Ba3O5Si (#140) by r2SCAN+rVV10 => net spin moment 0.0 μ_B/atom